First-principles data

grain boundary diffusion of F along the Σ5 (210)[001] symmetric tilt grain boundary in fcc Rh by r²SCAN (remark: this method missed its lab check) → diffusion barrier of interstitial F along [001] 0.77 eV, diffusion barrier of interstitial F along [1-20] 1.13 eV